Simulation summary

When Na impurity at the Σ5 (310)[001] symmetric tilt grain boundary in face-centered cubic Cu (substituting for Cu 1.6 Å from the boundary plane, one solute atom per 0.81 nm²) is calculated with DFT-r2SCAN (remark: this method missed its lab check), the energy of the segregated solute minus that of the solute on a substitutional site in bulk Cu is -0.51 eV.